{"formula": "LaCuOTe", "sg": "P4/nmm", "case": "neutral Te vacancy, 32-atom cell", "xc": "DD-RSH-CAM", "calculated largest energy gap near the Fermi level [eV]": 1.844, "calculated occupied-unoccupied gap [eV]": 1.844, "observed": "undoped LaCuOTe (ZrCuSiAs type, P4/nmm): band gap = 2.3 eV (direct)"}
{"formula": "Ta2Pd", "sg": "#69", "case": "neutral tantalum vacancy (V_{Ta}), supercell size: 27 atoms", "xc": "GGA-PBEsol", "electronic density of states near the Fermi level (within about 0.4 eV) [states/eV per atom]": 0.771}
{"formula": "Mn2Pt6Ni", "sg": "#69", "xc": "GGA-PBEsol", "remark": "not the ground state", "lattice parameter along the a axis [angstrom]": 3.863, "lattice parameter b [angstrom]": 11.25, "c [angstrom]": 11.59, "ρ [g/cm3]": 17.65, "average nearest-neighbour interatomic distance [angstrom]": 2.603, "mean separation ⟨d⟩ between manganese and its 12 closest neighbors [angstrom]": 2.670}
{"formula": "BaSnS3", "sg": "Pnma", "case": "(001) surface, 21.8 Å film", "xc": "GGA-PBEsol", "ionization energy [eV]": 4.8}
{"formula": "Ga6AlP2As5", "sg": "Cm", "case": "Sb substituting for P (next to 1 Al and 3 Ga), 1 in 6", "xc": "DFT-LDA", "remark": "doubtful: it includes the strain energy of another functional's geometry", "substitution energy [eV]": 0.8}
{"formula": "Mo4CP", "sg": "I422", "xc": "PET-OMat-S (machine-learned potential)", "mixing energy relative to Mo2P and Mo2C in the I4/mcm structure [meV/atom]": 137.0}
{"formula": "Sr2LaTaO6", "sg": "#14", "case": "neutral strontium vacancy (V_{Sr}), supercell size: 40 atoms", "xc": "HSE", "average outward relaxation of the first-neighbor shell around the defect [angstrom]": 0.333, "maximum host-atom displacement [angstrom]": 1.334}
{"formula": "Ca2Rh4InSb3", "sg": "#115", "case": "neutral antimony vacancy (V_{Sb}) (4-fold site), supercell size: 30 atoms", "xc": "vdW-DF-C09", "electronic density of states near the Fermi level (within about 0.4 eV) [states/eV per atom]": 0.605}